DFT results

As1 Ba1 Sc1 in P4/nmm, #129, antimony substituting for arsenic (Sb$_{\mathrm{As}}$), site fraction 1/8 | TM | substitutional energy: 0.56 eV
YTaGe in P4/nmm, Sb substituting for Ge, 1 in 8 | r²SCAN | substitutional energy: 0.10 eV
N4 Sc1 Zr4 in I4/m, #87, carbon substituting for nitrogen (C$_{\mathrm{N}}$), site fraction 1/16 | PBEsol | substitutional energy: 1.86 eV
In3GaBi4 in P-43m, Si substituting for Ga, 1 in 4 | AM05 (remark: doubtful: it includes the strain energy of another functional's geometry) | substitutional energy: 0.95 eV
CoAlCl6, Ge substituting for Co in a sheet, 1 in 4 | MACE-MPA-0 (machine-learned potential) | substitutional energy: -0.80 eV
C1 Cr1 N1 W1 in P3m1, #156, phosphorus substituting for nitrogen (P$_{\mathrm{N}}$), site fraction 1/9 | PBEsol | substitutional energy: 1.80 eV
Ga3 In5 S4 Se4 in P1, #1, antimony substituting for selenium (Sb$_{\mathrm{Se}}$) (site 2 of 4), site fraction 1/8 | HSE06+D3(BJ) (remark: doubtful: it includes the strain energy of another functional's geometry) | substitutional energy: 2.37 eV
K4HClBr2 in P2/m, S substituting for Cl, 1 in 4 | r2SCAN+D4 | substitutional energy: 3.38 eV